Simulation summary

r²SCAN gives monoclinic Rb2Cd2TeO6 (C2/m, No. 12) an average volume per atom of 16.7 Å^3/atom. phonons alone in r²SCAN, at 300 K predicts that rhombohedral LiIr (R3m, No. 160) has an electron λ_mfp (300 K, r2SCAN) of 8.6 nm.